DFT results

A Zr atom (in C6H18N3Zr; bonded to 3 N, and to 3 O of the surface) of reacted Zr(NMe2)4 (split into C6H18N3Zr (on O and Zr) and C2H6N (on Zr)) on clean ($\bar{1}$11)-oriented monoclinic ZrO$_{2}$ surface (adsorption density 0.75 nm⁻²) was studied in PBEsol ΔSCF on r²SCAN+rVV10 geometries (remark: its lab check passed, but had no case like this; its calibration, in a metal, may not carry over; other products may be lower; less sure for a transition metal in a compound), where its Zr 3d5/2 BE (vs. E$_{vac}$ of the adsorbate-free surface, one-point calibration to experiment) equals 185.86 eV.